First-principles data

formula & space group & theory & calculated band gap [eV] \\
\hline
monoclinic I4OTaTl & C2 & HSE06 & 1.30 \\